First-principles data

formula; system; theory; remark; vibrational frequency in the harmonic approximation [cm⁻¹]
amorphous SiO2 with 4.1 OH per nm²; "band of the Si-O stretch of OH bonded to Si (mixed with the bend of OH bonded to Si; the lower in wavenumber of 2 such; one mode per cell) at the reacting site after the step O-H* + Si(nPr)Cl3 → O-Si(nPr)Cl2* + HCl, 1.5 nm² cell"; DFT-PBEsol; "such values missed their lab check in r2SCAN+rVV10; one small patch, and a learned potential made the glass; the product may have lower forms"; 899